aqueous-phase reaction between HF and Zr(OH)3(NHZrF3) forming ZrF4 and Zr(OH)3(NH2), undissociated solutes at 1 mol L⁻¹ in pure water, no explicit solvent molecules by LC-ωPBE-D3(BJ)/SMD//B3LYP-D4 (remark: checked against only a few measurements; the continuum hydrates HF too weakly) -> reaction Gibbs energy Δ_rG at 25 °C -112.2 kJ/mol
reaction H2O2 + Sn(OH)2(CH3)(OSn(OH)3) → Sn(OH)3(OOH) + Sn(OH)3(CH3) in aqueous solution, undissociated solutes at 1 mol L⁻¹ in pure water, no explicit solvent molecules by ωB97M-V/C-PCM//B3LYP-D4 (remark: checked against only a few measurements) -> reaction Gibbs energy Δ_rG at 25 °C 18.3 kJ/mol
aqueous-phase reaction between CH3C(O)OOH and SiHF2(SiH3) forming CH3COOH and SiHF2(OSiH3), undissociated solutes at 1 mol L⁻¹ in pure water, no explicit solvent molecules by PBE0-D3(BJ)/SMD//B3LYP-D4 (remark: checked against only a few measurements) -> reaction Gibbs energy Δ_rG at 25 °C -527.7 kJ/mol
aqueous-phase reaction between NH2OH and Si(OH)3(OSiF3) forming SiF3(ONH2) and Si(OH)4, undissociated solutes at 1 mol L⁻¹ in pure water, no explicit solvent molecules by LC-ωPBE-D3(BJ)/SMD//B3LYP-D4 (remark: checked against only a few measurements) -> reaction Gibbs energy Δ_rG at 25 °C 21.9 kJ/mol
the aqueous reaction Si(CH3)3(OSiF3) + H3PO4 → Si(OH)(CH3)3 + SiF3(OP(O)(OH)2), undissociated molecules at 1 mol/L in pure water, no explicit solvent by ωB97M-V/C-PCM//B3LYP-D4 (remark: checked against only a few measurements) -> reaction Gibbs energy Δ_rG at 25 °C 37.3 kJ/mol
reaction HF + Si(OH)3(OSi(OSiH3)3) → SiF(OH)3 + Si(OH)(OSiH3)3 in aqueous solution, undissociated solutes at 1 mol L⁻¹ in pure water, no explicit solvent molecules by LC-ωPBE-D3(BJ)/SMD//B3LYP-D4 (remark: checked against only a few measurements; the continuum hydrates HF too weakly) -> reaction Gibbs energy Δ_rG at 25 °C -25.2 kJ/mol
aqueous-phase reaction between HBr and In(OH)2(NH2)(H2O) forming NH3 and InBr(OH)2(H2O), undissociated solutes at 1 mol L⁻¹ in pure water, no explicit solvent molecules by ωB97M-V/SMD//B3LYP-D4 (remark: checked against only a few measurements) -> reaction Gibbs energy Δ_rG at 25 °C -68.9 kJ/mol, E_el(products) − E_el(reactants) -75.4 kJ/mol
the aqueous reaction NH2OH + GeH2(GeH3)2 → GeH(GeH3)2(ONH2) + H2, undissociated molecules at 1 mol/L in pure water, no explicit solvent by ωB97M-V/C-PCM//B3LYP-D4 (remark: checked against only a few measurements) -> reaction Gibbs energy Δ_rG at 25 °C 8.4 kJ/mol
the aqueous reaction HBr + GaCl2(SbH2)(H2O) → GaBrCl2(H2O) + SbH3, undissociated molecules at 1 mol/L in pure water, no explicit solvent by PBE0-D3(BJ)/SMD//B3LYP-D4 (remark: checked against only a few measurements) -> reaction Gibbs energy Δ_rG at 25 °C -48.6 kJ/mol
aqueous-phase reaction between Si(CH3)2(OSiH3)2 and H2O forming Si(OH)(CH3)2(OSiH3) and SiH3(OH), undissociated solutes at 1 mol L⁻¹ in pure water, no explicit solvent molecules by ωB97M-V/C-PCM//B3LYP-D4 (remark: checked against only a few measurements) -> reaction Gibbs energy Δ_rG at 25 °C 7.9 kJ/mol
W(O)2(OH)(OW(O)2(OH)) + H2O → 2 W(O)2(OH)2 in water, undissociated solutes at 1 mol L⁻¹ in pure water, no explicit solvent molecules by ωB97M-V/C-PCM//B3LYP-D4 (remark: checked against only a few measurements) -> reaction Gibbs energy Δ_rG at 25 °C -3.8 kJ/mol
aqueous-phase reaction between H2O and SiCl(OH)2(OSiH3) forming HCl and Si(OH)3(OSiH3), undissociated solutes at 1 mol L⁻¹ in pure water, no explicit solvent molecules by ωB97M-V/SMD//B3LYP-D4 (remark: checked against only a few measurements) -> reaction Gibbs energy Δ_rG at 25 °C -11.6 kJ/mol, E_el(products) − E_el(reactants) 2.6 kJ/mol
aqueous reaction H3PO4 + Zn(OH)(OSn(OH)3)(H2O)2 → Zn(OH)(OP(O)(OH)2)(H2O)2 + Sn(OH)4, undissociated solutes at 1 mol L⁻¹ in pure water, no explicit solvent molecules by LC-ωPBE-D3(BJ)/SMD//B3LYP-D4 (remark: checked against only a few measurements) -> reaction Gibbs energy Δ_rG at 25 °C -78.6 kJ/mol
solution-phase reaction HBr + Ga(OH)2(OGa(OH)2(H2O))(H2O) → GaBr(OH)2(H2O) + Ga(OH)3(H2O) (H2O solvent), undissociated solutes at 1 mol L⁻¹ in pure water, no explicit solvent molecules by DLPNO-CCSD(T)/CBS//B3LYP-D4 plus ωB97M-V/SMD solvation (remark: checked against only a few measurements) -> reaction Gibbs energy Δ_rG at 25 °C -36.8 kJ/mol
aqueous-phase reaction between Si(NH2)2(NHSiH3)2 and H2O forming SiH3(NH2) and Si(OH)(NH2)2(NHSiH3), undissociated solutes at 1 mol L⁻¹ in pure water, no explicit solvent molecules by ωB97M-V/SMD//B3LYP-D4 (remark: checked against only a few measurements) -> reaction Gibbs energy Δ_rG at 25 °C -39.1 kJ/mol, E_el(products) − E_el(reactants) -22.1 kJ/mol
the aqueous reaction H3PO4 + Si(OH)3(OBF(OH)) → P(O)(OH)2(OBF(OH)) + Si(OH)4, undissociated molecules at 1 mol/L in pure water, no explicit solvent by LC-ωPBE-D3(BJ)/SMD//B3LYP-D4 (remark: checked against only a few measurements) -> reaction Gibbs energy Δ_rG at 25 °C 8.1 kJ/mol